Simulation summary

1. Ba2ScSnO6 (Fm-3m): DFT (r2SCAN) 5p orbital population per Ba atom (occupied states) 5.9, occupied Ba 5p band centre relative to EF -10.27 eV, 3d orbital population per Sc atom (occupied states) 1.3, occupied Sc 3d band centre relative to EF -2.17 eV, 5s orbital population per Sn atom (occupied states) 0.6, occupied Sn 5s band centre relative to EF -5.86 eV
2. Bi2Ag3K2Cs (R-3m): r2SCAN+rVV10 5p orbital population per Cs atom (occupied states) 6.0, occupied Cs 5p band centre relative to the VBM -9.13 eV, 3p orbital population per K atom (occupied states) 6.0, occupied K 3p band centre relative to the VBM -14.52 eV, 4d orbital population per Ag atom (occupied states) 9.9, occupied Ag 4d band centre relative to the VBM -3.94 eV